Calculated properties

initially bare monoclinic HfO₂ (1̄11) surface after exchanging 0.8 O nm⁻² for 2 Br apiece, reaction O(surface) + 2 HBr(g) → 2 Br(surface) + H2O(g), 1.31 nm^2 surface supercell by RPBE//r2SCAN+rVV10 (remark: not checked against measurements) => mean ΔE_rxn from zero up to this coverage -1.32 eV
Si(111) with one H on every top Si atom after H→Br exchange of 5.2 per nm², reaction H(surface) + HBr(g) → Br(surface) + H2(g), 1.15 nm^2 surface supercell by rev-vdW-DF2//r2SCAN+rVV10 (remark: r2SCAN+rVV10 missed its lab check on metals) => mean ΔE_rxn from zero up to this coverage -0.89 eV, ΔEr averaged over the coverage interval starting at 2.6 nm⁻² and ending at this coverage -0.82 eV
initially bare Cu(100), after adsorbing 7.9 Br per nm², reaction HBr(g) → Br(surface) + 1/2 H2(g), 1.01 nm² cell by r2SCAN+rVV10 (remark: this method missed its lab check) => mean ΔE_rxn from zero up to this coverage -1.68 eV
initially bare Al(111), after adsorbing 7.3 O per nm², reaction H2O(g) → O(surface) + H2(g), 0.83 nm² cell by r2SCAN+rVV10 (remark: this method missed its lab check) => mean ΔE_rxn from zero up to this coverage -2.40 eV